{"compound": "amorphous phase of In-Ga-Zn-O with 2:1:1 cation stoichiometry", "system": "O atom (bonded to 1 In, 1 Ga and 2 Zn at 1.86 to 2.24 Å), defect-free, quenched sample 2", "method": "HSE06 on r2SCAN geometries", "remark": "such values missed their lab check; a learned potential made the glass", "NQCC C_Q for ¹⁷O [MHz]": -2.09}
{"compound": "amorphous In-Ga-Zn oxide (In:Ga:Zn = 2:2:1)", "system": "O atom (bonded to 1 In, 2 Ga and 1 Zn; 3.23 Å from the defect) at interstitial H (charge -1; as H on metal; nearest metals In at 1.9 Å, In at 2.0 Å, In at 2.2 Å, Zn at 2.9 Å and Ga at 3.2 Å)", "method": "HSE06 on r2SCAN geometries", "remark": "such values missed their lab check; a learned potential made the glass; usually not the lowest form at this charge", "NQCC C_Q for ¹⁷O [MHz]": -2.94}
{"compound": "a-InGaZnO4 cooled at a rate of 270 × 10¹² K/s", "system": "O atom (bonded to 2 Ga and 1 Zn at 1.81 to 1.98 Å), defect-free, quenched sample 7", "method": "r2SCAN with semicore states", "remark": "such values missed their lab check; a learned potential made the glass", "NQCC C_Q for ¹⁷O [MHz]": 5.50}
{"compound": "amorphous phase of In-Ga-Zn-O with 3:1:1 cation stoichiometry", "system": "O atom (bonded to 4 In; 3.35 Å from the defect) at interstitial H (charge -1; as H on metal; nearest metals In at 1.9 Å, In at 2.0 Å, In at 2.7 Å, Zn at 2.9 Å and In at 3.2 Å)", "method": "LAK on r2SCAN geometries", "remark": "such values missed their lab check; a learned potential made the glass; usually not the lowest form at this charge; includes a lasting rearrangement of the glass", "NQCC C_Q for ¹⁷O [MHz]": 2.64}
{"compound": "amorphous InGaO_x (In/Ga = 1/1)", "system": "O atom (bonded to 3 In and 1 Ga at 1.90 to 2.36 Å), defect-free, quenched sample 1", "method": "r2SCAN with semicore states", "remark": "such values missed their lab check; a learned potential made the glass", "NQCC C_Q for ¹⁷O [MHz]": -3.19}
{"compound": "amorphous phase of In-Ga-Zn-O with 4:1:1 cation stoichiometry", "system": "O atom (neighbours Ga at 1.90 Å (which has 5 O), In at 2.12 Å (5 O), In at 2.17 Å (5 O), In at 2.35 Å (5 O); 3.16 Å from the defect) at an O vacancy (charge +2; the missing O was bonded to 2 In and 2 Zn; nearest metals In at 2.0 Å, Zn at 2.4 Å, In at 2.7 Å, Zn at 2.8 Å and In at 3.4 Å)", "method": "LAK on r2SCAN geometries", "remark": "such values missed their lab check; a learned potential made the glass; includes a lasting rearrangement of the glass", "NQCC C_Q for ¹⁷O [MHz]": 2.51, "quadrupolar asymmetry parameter η_Q": 0.29}
{"compound": "amorphous phase of In-Ga-Zn-O with 5:1:6 cation stoichiometry", "system": "O atom (bonded to 4 Zn; 2.76 Å from the defect) at an O vacancy holding two H (charge +2; as one H on metal and a hydroxyl; the missing O was bonded to 1 In and 3 Zn; nearest metals Zn at 1.8 Å, In at 2.0 Å, Zn at 2.4 Å, Zn at 2.4 Å and In at 3.6 Å)", "method": "HSE06 on r2SCAN geometries", "remark": "such values missed their lab check; a learned potential made the glass; includes a lasting rearrangement of the glass", "NQCC C_Q for ¹⁷O [MHz]": 2.41}
{"compound": "amorphous form of Ga2O3", "system": "O atom (bonded to 3 Ga; 2.80 Å from the defect) at an O vacancy holding one H (charge +1; as H on metal; the missing O was bonded to 3 Ga; nearest metals Ga at 1.7 Å, Ga at 1.8 Å, Ga at 2.4 Å, Ga at 3.0 Å and Ga at 3.1 Å)", "method": "DFT (r2SCAN)", "remark": "such values missed their lab check; a learned potential made the glass; includes a lasting rearrangement of the glass", "NQCC C_Q for ¹⁷O [MHz]": 6.46, "quadrupolar asymmetry parameter η_Q": 0.07}
{"compound": "amorphous phase of In-Ga-Zn-O with 1:1:2 cation stoichiometry", "system": "O atom (bonded to 1 In and 2 Ga; 3.17 Å from the defect) at interstitial H (charge +1; as a hydroxyl; nearest metals In at 2.5 Å, Zn at 2.5 Å, In at 2.7 Å, In at 2.7 Å and Zn at 2.7 Å)", "method": "DFT (r2SCAN)", "remark": "such values missed their lab check; a learned potential made the glass", "NQCC C_Q for ¹⁷O [MHz]": 5.53, "quadrupolar asymmetry parameter η_Q": 0.53}
{"compound": "amorphous In-Ga-Zn oxide (In:Ga:Zn = 1:3:2)", "system": "O atom (bonded to 3 Ga at 1.87 to 1.89 Å), defect-free, quenched sample 2", "method": "r2SCAN with semicore states", "remark": "such values missed their lab check; a learned potential made the glass", "NQCC C_Q for ¹⁷O [MHz]": 6.09}
{"compound": "amorphous GaZnO_x (Ga/Zn = 1/5)", "system": "O atom (bonded to 4 Zn; 3.03 Å from the defect) at an O vacancy (charge 0; the missing O was bonded to 4 Zn; nearest metals Zn at 1.4 Å, Zn at 1.9 Å, Zn at 1.9 Å, Ga at 3.3 Å and Zn at 3.5 Å)", "method": "HSE06 on r2SCAN geometries", "remark": "such values missed their lab check; a learned potential made the glass", "NQCC C_Q for ¹⁷O [MHz]": -1.68}
{"compound": "amorphous InZnO_x (In/Zn = 2/1)", "system": "O atom (bonded to 3 In and 1 Zn; 1.97 Å from the defect) at an O vacancy (charge +2; the missing O was bonded to 3 In and 1 Zn; nearest metals Zn at 1.9 Å, In at 2.1 Å, In at 2.4 Å, In at 2.9 Å and In at 3.3 Å)", "method": "LAK on r2SCAN geometries", "remark": "such values missed their lab check; a learned potential made the glass; includes a lasting rearrangement of the glass", "NQCC C_Q for ¹⁷O [MHz]": -2.85}